Calculated properties

We ran r2SCAN+rVV10 on a vacancy of Mo beside O on Se's site in free-standing monolayer 2H-MoSe2 (remark: not checked against measurements) and found that its pair binding energy for neutral defects (energy cost of separating the pair) is 0.34 eV.